crystal & symmetry & case & experiment & method & remark & result \\
\hline
Cs3AgMoWO8 & P3m1 & - & - & HSE06 & - & calculated minimum direct energy gap 5.520 eV \\
CsKAg2Te2 & P-3m1 & - & - & revPBE0+SOC & - & calculated minimum direct energy gap 2.069 eV \\
AlAuS$_2$ & R$\bar{3}$m & - & - & HSE06+D3(BJ) & - & calculated minimum direct energy gap 3.019 eV \\
Rb2AuCuSe2 & C2/m & -1% uniaxial strain along [001] & - & HSE06 & - & calculated minimum direct energy gap 2.355 eV \\
Ga$_4$InSb$_5$ & R3m & at 4.5 GPa & - & PBEsol & doubtful: the gap is so narrow that the bands may be crossed or inverted & calculated minimum direct energy gap 0.104 eV \\
stannite Cu2ZnGeS4 & I-42m & -1.5% biaxial strain in the (001) plane, other dimensions held & unstrained Cu2ZnGeS4 (stannite, I-42m): band gap = 2.25 eV (300 K, direct) & HSE06 & - & calculated minimum direct energy gap 1.829 eV; energy relative to the unstrained structure 4.714 meV/atom; mean in-plane stress (negative in compression) -2.755 GPa \\
Al$_4$PAsSb$_2$ & R3m & - & - & rev-vdW-DF2 & - & calculated minimum direct energy gap 0.428 eV \\
Zn$_4$Sb$_2$IBr & I$\bar{4}$ & on the lattice of Zn4As2IBr & - & M06-SX & - & calculated minimum direct energy gap 2.245 eV \\